Calculated properties

At the r²SCAN+U+rVV10 level, AgMnCl3 [R-3] shows a density of 4.06 g/cm³ and an energy above competing phases of 20 meV/atom.
At the DFT-r2SCAN level, Sr2Sb [P-62m] shows a density of 4.38 g/cm³, an energy above competing phases of 108 meV/atom, a cohesive energy of 3.02 eV/atom and a states at Fermi level of 0.48 per eV per atom.
At the r²SCAN+U+rVV10 level, Na3GdMn2O6 [P-1] shows a density of 5.02 g/cm³ and an energy above competing phases of 56 meV/atom.
According to DFT-r2SCAN, Hf2TiN4 [Imma] has a density of 8.83 g/cm³, an energy above competing phases of 77 meV/atom and a cohesive energy of 6.96 eV/atom.
According to DFT-PBE, CsBaInTe3 [Cmcm] has a density of 4.47 g/cm³, an energy above competing phases of 29 meV/atom and a cohesive energy of 3.11 eV/atom.
At the DFT-PBE level, GeTa2O7 [F222] shows a density of 5.95 g/cm³, an energy above competing phases of 37 meV/atom and a cohesive energy of 6.61 eV/atom.
According to DFT-r2SCAN, LiSn2As2 [P-3m1] has a density of 5.26 g/cm³, an energy above competing phases of 69 meV/atom, a cohesive energy of 2.99 eV/atom and a states at Fermi level of 0.38 per eV per atom.
At the DFT-r2SCAN level, CsPdPb [F-43m] shows a density of 6.35 g/cm³ and a cohesive energy of 2.70 eV/atom.